Computed values

SnSi4 (space group R-3m), +2.4% biaxial strain in the (10-10) plane, other dimensions held by DFT-PBE -> mean distance to the nearest neighbour 2.445 Å, shortest distance from Sn to its first shell of neighbours 2.560 Å, longest distance from Sn to its first shell of neighbours 2.685 Å
InScNiO4 (space group I4mm), on the lattice of LaScNiO4 by DFT-PBEsol -> mean distance to the nearest neighbour 1.994 Å, mean distance from the In site to its first shell of neighbours 2.072 Å
GeSi₂ (space group I-4m2, #119), (001) in-plane biaxial strain of +1%, no out-of-plane cell relaxation by DFT-PBEsol -> mean distance to the nearest neighbour 2.398 Å, shortest distance from Si to its first shell of neighbours 2.382 Å, longest distance from Si to its first shell of neighbours 2.419 Å
VO2 (space group P42/mnm), on the lattice of NbO2 by DFT-PBE -> mean distance to the nearest neighbour 1.949 Å, mean distance from the V site to its 6 nearest neighbours 2.034 Å
NaKH₂S₂ (space group Pm, #6), (001) in-plane biaxial strain of -1.5%, no out-of-plane cell relaxation by DFT-PBE -> mean distance to the nearest neighbour 1.859 Å, shortest distance from H to its first shell of neighbours 1.355 Å, longest distance from H to its first shell of neighbours 1.356 Å
Pt₄GeSi₃ (space group Pm, #6), uniaxial strain ∥ [010]: +1%, transverse dimensions constant by DFT-PBE -> mean distance to the nearest neighbour 2.447 Å, shortest distance from Pt to its first shell of neighbours 2.417 Å, longest distance from Pt to its first shell of neighbours 3.050 Å
MnFe₂Pd₃ intermetallic (space group P4/mmm, #123), fixed MnFe₂Ni₃ cell by DFT-PBE -> mean distance to the nearest neighbour 2.519 Å, mean distance from the Pd site to its 12 nearest neighbours 2.524 Å
NbMo intermetallic (space group Cmmm, #65), (001) in-plane biaxial strain of -3%, no out-of-plane cell relaxation by DFT (LDA) -> mean distance to the nearest neighbour 2.677 Å, shortest distance from Nb to its first shell of neighbours 2.677 Å, longest distance from Nb to its first shell of neighbours 2.712 Å
lead silicide (Pb₃Si₅) (space group P3m1, #156), +4.5% [11-20]/[1-100] shear strain by rev-vdW-DF2 -> mean distance to the nearest neighbour 2.487 Å, shortest distance from Si to its first shell of neighbours 2.314 Å, longest distance from Si to its first shell of neighbours 2.359 Å
CuMo₃ intermetallic (space group R-3m, #166), fixed CuAl₃ cell by DFT-PBE -> mean distance to the nearest neighbour 2.713 Å, mean distance from the Mo site to its 12 nearest neighbours 2.789 Å
SnSiO4 (space group C2), +1.5% uniaxial strain along [010], other dimensions held by DFT-PBE -> mean distance to the nearest neighbour 1.768 Å, shortest distance from Sn to its first shell of neighbours 1.950 Å, longest distance from Sn to its first shell of neighbours 1.979 Å
TiSSe, atomically thin sheet by DFT-PBEsol -> mean distance to the nearest neighbour 2.441 Å, height between the outermost atoms 2.971 Å, lattice constant a 3.411 Å, mean distance from the Ti site to its 6 nearest neighbours 2.469 Å
nickelous iodide, atomically thin sheet by DFT-PBE -> mean distance to the nearest neighbour 2.742 Å, height between the outermost atoms 3.016 Å, lattice constant a 3.966 Å, mean distance from the Ni site to its 4 nearest neighbours 2.742 Å
SnSi3C2Ge2 (space group Cm), +2% uniaxial strain along [100], other dimensions held by DFT-PBE -> mean distance to the nearest neighbour 2.098 Å, shortest distance from Si to its first shell of neighbours 1.891 Å, longest distance from Si to its first shell of neighbours 2.084 Å
Ga₂STe₂, atomically thin sheet by DFT-PBE -> mean distance to the nearest neighbour 2.651 Å, height between the outermost atoms 6.594 Å, lattice constant a 3.841 Å, mean distance from the Ga site to its first shell of neighbours 2.694 Å
iron antimonide (Fe₂Sb) (space group P4/nmm, #129), fixed Fe₂As cell by DFT-PBE -> mean distance to the nearest neighbour 2.390 Å, mean distance from the Sb site to its 9 nearest neighbours 2.597 Å
zinc tin cadmium oxide (ZnSn₂CdO₄) (space group Cm, #8), fixed ZnSn₂GeO₄ cell by DFT-PBE -> mean distance to the nearest neighbour 2.155 Å, mean distance from the Cd site to its 2 nearest neighbours 2.261 Å
PdNiGeSi (space group Pmn21), -3% biaxial strain in the (001) plane, other dimensions held by DFT-PBEsol -> mean distance to the nearest neighbour 2.327 Å, shortest distance from Ni to its first shell of neighbours 2.361 Å, longest distance from Ni to its first shell of neighbours 2.837 Å
HfTiNbN3 (space group I4mm), +3% biaxial strain in the (110) plane, other dimensions held by DFT-PBEsol -> mean distance to the nearest neighbour 2.160 Å, shortest distance from Ti to its first shell of neighbours 2.148 Å, longest distance from Ti to its first shell of neighbours 2.395 Å
Sc2In3AlN6 (space group Pm), +2% uniaxial strain along [100], other dimensions held by DFT (r2SCAN) -> mean distance to the nearest neighbour 2.230 Å, shortest distance from N to its first shell of neighbours 2.150 Å, longest distance from N to its first shell of neighbours 2.401 Å
Lu₂ScNb intermetallic (space group Pmm2, #25), fixed Y₂ScNb cell by DFT (LDA) -> mean distance to the nearest neighbour 3.157 Å, mean distance from the Lu site to its 12 nearest neighbours 3.227 Å
tantalum chromium niobium carbide (Ta₂Cr₃NbC₆) (space group Pmmm, #47), uniaxial strain ∥ [010]: +1.5%, transverse dimensions constant by DFT-PBEsol -> mean distance to the nearest neighbour 2.158 Å, shortest distance from Nb to its first shell of neighbours 2.169 Å, longest distance from Nb to its first shell of neighbours 2.177 Å
PtCu₃ intermetallic (space group C2/m, #12), +6.75% [100]/[010] shear strain by DFT-PBEsol -> mean distance to the nearest neighbour 2.480 Å, shortest distance from Pt to its first shell of neighbours 2.537 Å, longest distance from Pt to its first shell of neighbours 2.721 Å
hafnium titanium silicide (HfTiSi₄) (space group Amm2, #38), +1.2% [010]/[100] shear strain by DFT-PBE -> mean distance to the nearest neighbour 2.527 Å, shortest distance from Ti to its first shell of neighbours 2.600 Å, longest distance from Ti to its first shell of neighbours 2.803 Å